NaYF4, (11-20) film, about 8 Å thick ({110} on the underlying cubic axes), with Sb for the outermost Y by DFT (PBE) → electron affinity (EA) 1.6 eV
ZrTi2N3 [C2/m], Mo on the Zr site, 1 of 5 replaced by PET-OMAD-S (machine-learned potential) → substitutional energy 3.0 eV
Zn5SeTe4 (11-20) [R3m], d_slab = 4.2 Å by r2SCAN+D3(BJ) → E_vac − E_VBM 5.7 eV
Hf6Co3NiSi6 [Cm] by r2SCAN meta-GGA → crystallographic density Dx 10.22 g/cm^3, average nearest-neighbour interatomic distance 2.433 angstrom, cell length a 9.878 angstrom, b 3.806 angstrom, length of lattice vector c 12.75 angstrom, β angle of the conventional unit cell 90.30 degrees
Ge3Si3N8 [C2], neutral N monovacancy (site 4 of 4), periodic cell with 28 atoms by TPSS → maximum site-projected spin moment 0.184 μB
ZrTiN2 [Pmmn] by MACE-MPA-0 (machine-learned potential) → volume 11 Å³/atom
Li2MgTl (110) [Fm-3m], d_slab = 9.4 Å by optB86b-vdW → density of states N(E) averaged over approximately EF ± 0.2 eV 0.417 states/eV per atom
TaNbS3Se [P3m1], Al on the Nb site, 1 of 4 replaced by PET-MAD-S 1.6 (machine-learned potential) (remark: doubtful: it includes the strain energy of another functional's geometry) → substitutional energy 2.2 eV